Simulation summary

At the r2SCAN+rVV10 level, Na2ZnGe2Se6 (space group I4/mcm) shows a frequency-pressure slope of the highest phonon mode of 2.5 cm-1/GPa, a Grüneisen constant of the highest-frequency vibration of 0.17, a min. Grüneisen γ (modes ≥ 50 cm-1) of 0.0 and an elastic bulk modulus of 21 GPa.